DFT results

With r2SCAN+rVV10, we obtain for the (10-1) surface plane of rosickyite (sulfur) a specific surface energy of 0.1 J m⁻².
With DFT-r2SCAN, we obtain for the (221) surface plane of Tc2VW in Fm-3m, no. 225 a specific surface energy of 3.2 J m⁻².
Calculations on the (20-1) surface of RbTeO3 in C2/c with DFT-r2SCAN yield a specific surface energy of 0.4 J m⁻².
With DFT-r2SCAN, we obtain for the (310) surface plane of beta-tantalum in P42/mnm, no. 136 a specific surface energy of 2.8 J m⁻². Experiment gives Ta (phase not stated) a mean surface energy of 2.5 J/m² (at melting point).
Calculations on the (11-23) surface of AlGe2Si2As in P3m1 with DFT-r2SCAN (remark: may be polar) yield a specific surface energy of 1.3 J m⁻².
Calculations on the (015) surface plane of Au5Sc6 in Immm, no. 71 with DFT-r2SCAN yield a specific surface energy of 1.2 J m⁻².
Calculations on the (0001) surface plane of GeHP in R3m, no. 160 with r2SCAN+rVV10 yield a specific surface energy of 0.2 J m⁻².
Calculations on the (11-2) surface plane of O9Re2Zn2 in C2/m, no. 12 with DFT-r2SCAN yield a specific surface energy of 0.2 J m⁻².